Calculated properties

Compound; Symmetry; System; Functional; Remark; Result
SrPt2As2; P4/nmm; +1.5% uniaxial strain along [100], other dimensions held; PBE; -; "E(ε) − E(0) 1.661 meV atom⁻¹; uniaxial stress σ (positive in tension) 1.814 GPa"
monoclinic Mn3FeP4; Pm; +1.5% biaxial strain in the (010) plane, other dimensions held; MACE-MPA-0 (machine-learned potential); -; "E(ε) − E(0) 8.289 meV atom⁻¹; mean in-plane stress (negative in compression) 7.408 GPa"
hexagonal Na3Cl2Br; P-6m2; -1.5% biaxial strain in the (0001) plane; SevenNet-0 (machine-learned potential); -; "E(ε) − E(0) 1.673 meV atom⁻¹; mean in-plane stress (negative in compression) -0.756 GPa"
rhombohedral MgSnCSe; R3m; -1.6% uniaxial strain along [11-20]; PBEsol; -; "E(ε) − E(0) 1.204 meV atom⁻¹; uniaxial stress σ (positive in tension) -1.110 GPa"
trigonal CdHgSTe; P3m1; +1% biaxial strain in the (0001) plane; PW91; -; "E(ε) − E(0) 1.540 meV atom⁻¹; mean in-plane stress (negative in compression) 0.722 GPa"
trigonal Cd6S3SeTe2; P3m1; +3% biaxial strain in the (11-20) plane; LDA; -; "E(ε) − E(0) 11.77 meV atom⁻¹; mean in-plane stress (negative in compression) 2.387 GPa"
monoclinic InAl3NAs3; Cm; +3% biaxial strain in the (001) plane; CHGNet 0.3.0 (machine-learned potential); -; "E(ε) − E(0) 4.249 meV atom⁻¹; mean in-plane stress (negative in compression) 1.195 GPa"
rhombohedral Mg2SiGeO6; R3; +0.5% biaxial strain in the (0001) plane; LDA; -; "E(ε) − E(0) 0.619 meV atom⁻¹; mean in-plane stress (negative in compression) 2.575 GPa"
orthorhombic BaSrZr2O6; Pmm2; -1.5% uniaxial strain along [010], other dimensions held; rigid-ion Morse (force field); doubtful; "E(ε) − E(0) 4.235 meV atom⁻¹; uniaxial stress σ (positive in tension) -6.412 GPa"
orthorhombic PdAuSn8; C222; +2% biaxial strain in the (001) plane; PBE; doubtful; E(ε) − E(0) 5.138 meV atom⁻¹
trigonal ordered InSe0.75S0.25; P3m1; -1% biaxial strain in the (0001) plane; MACE-MPA-0+D3(BJ) (machine-learned potential); -; "E(ε) − E(0) 1.773 meV atom⁻¹; mean in-plane stress (negative in compression) -0.975 GPa"
tetragonal TiTaW2Mo4; P4/mmm; +1.5% biaxial strain in the (001) plane; EAM (force field); -; "E(ε) − E(0) 8.958 meV atom⁻¹; mean in-plane stress (negative in compression) 5.818 GPa"
tetragonal Li2PbGeS4; I-4; -3% biaxial strain in the (001) plane, other dimensions held; PBEsol; doubtful; E(ε) − E(0) 10.55 meV atom⁻¹
cubic MnCo; Pm-3m; +3% biaxial strain in the (111) plane, other dimensions held; PET-OMat-S (machine-learned potential); -; "E(ε) − E(0) 26.32 meV atom⁻¹; mean in-plane stress (negative in compression) 12.45 GPa"
tetragonal Cu2InGaSe4; I-4; +3% biaxial strain in the (001) plane; CHGNet 0.3.0 (machine-learned potential); -; "E(ε) − E(0) 3.546 meV atom⁻¹; mean in-plane stress (negative in compression) 0.784 GPa"
monoclinic TiGeSiO6; P2; -1% uniaxial strain along [010]; PBEsol; -; "E(ε) − E(0) 0.325 meV atom⁻¹; uniaxial stress σ (positive in tension) -0.581 GPa"
trigonal MgZn3S3Te; P3m1; +3% uniaxial strain along [11-20], other dimensions held; PBE+D3(BJ); -; "E(ε) − E(0) 5.588 meV atom⁻¹; uniaxial stress σ (positive in tension) 2.637 GPa"
ordered GaSe0.5S0.5; -; isolated sheet, +2% biaxial strain in its plane; CHGNet 0.3.0 (machine-learned potential); -; "E(ε) − E(0) 3.706 meV atom⁻¹; average in-plane stress (tensile positive) 0.927 N/m"
wurtzite aluminum arsenide; P6_3mc; -1.2% uniaxial strain along [11-20]; r2SCAN+D4; -; "E(ε) − E(0) 1.250 meV atom⁻¹; uniaxial stress σ (positive in tension) -1.484 GPa"
monoclinic ordered Ge1.5Si1.5N4; Pm; +4.5% shear strain between [100] and [010]; PET-MAD-S 1.6 (machine-learned potential); -; "E(ε) − E(0) 5.900 meV atom⁻¹; τ 3.770 GPa"
tetragonal Cs2PdI6; I4/mmm; +0.5% biaxial strain in the (001) plane; WC; -; "E(ε) − E(0) 0.165 meV atom⁻¹; mean in-plane stress (negative in compression) 0.166 GPa"
orthorhombic Ti2V4TaNbSi8; Amm2; -2.4% uniaxial strain along [100], other dimensions held; SevenNet-l3i5 (machine-learned potential); doubtful: it relaxed to a cell whose proportions differ from the given one's by over 8%; "E(ε) − E(0) 9.192 meV atom⁻¹; uniaxial stress σ (positive in tension) -8.807 GPa"
tetragonal Ba2HfZrO6; P4/mmm; +2.25% uniaxial strain along [001], other dimensions held; PBEsol; -; "E(ε) − E(0) 6.740 meV atom⁻¹; uniaxial stress σ (positive in tension) 6.663 GPa"
rutile titanium dioxide; P4_2/mnm; +4.5% uniaxial strain along [110], other dimensions held; PBEsol; -; "E(ε) − E(0) 25.91 meV atom⁻¹; uniaxial stress σ (positive in tension) 17.06 GPa"
trigonal In6GaAlN8; P3m1; +3% biaxial strain in the (0001) plane; LDA; doubtful; E(ε) − E(0) 21.79 meV atom⁻¹
hexagonal Sc2H3P3O9; P6_3/m; -1.5% biaxial strain in the (0001) plane; PBE; -; "E(ε) − E(0) 0.664 meV atom⁻¹; mean in-plane stress (negative in compression) -0.523 GPa"
monoclinic magnesium metagermanate; Cm; +1.5% shear strain between [010] and [100]; SevenNet-0 (machine-learned potential); -; "E(ε) − E(0) 0.470 meV atom⁻¹; τ 0.891 GPa"
trigonal CaCdZnS3; P3m1; +2% biaxial strain in the (0001) plane, other dimensions held; PET-OMat-S (machine-learned potential); -; "E(ε) − E(0) 6.519 meV atom⁻¹; mean in-plane stress (negative in compression) 1.951 GPa"
trigonal ordered CdS0.875Se0.125; P3m1; +4.5% uniaxial strain along [1-100], other dimensions held; Stillinger-Weber (force field); -; "E(ε) − E(0) 17.39 meV atom⁻¹; uniaxial stress σ (positive in tension) 4.789 GPa"
rhombohedral SnSb2O6; R3; +1.5% uniaxial strain along [11-20], other dimensions held; LDA; -; "E(ε) − E(0) 0.758 meV atom⁻¹; uniaxial stress σ (positive in tension) 1.063 GPa"
LiNbO3-type manganese titanate; -; -1.5% biaxial strain in the (0001) plane; MACE-MPA-0 (machine-learned potential); -; "E(ε) − E(0) 5.361 meV atom⁻¹; mean in-plane stress (negative in compression) -5.004 GPa"
tetragonal La2FeCoSi2; P-4m2; -2.25% biaxial strain in the (001) plane; PET-OMat-S (machine-learned potential); -; "E(ε) − E(0) 8.416 meV atom⁻¹; mean in-plane stress (negative in compression) -2.620 GPa"